Crystal  System  Functional  Remark  ¹⁷O quadrupole coupling constant (C_Q) [MHz]
reduced-density amorphous InGaZnO₄ (ρ = 4.75 g cm⁻³)  O atom (bonded to 2 In, 1 Ga and 1 Zn at 1.90 to 2.31 Å), non-defective cell, melt-quench realization 4  LAK on r2SCAN geometries  such values missed their lab check; a learned potential made the glass  2.64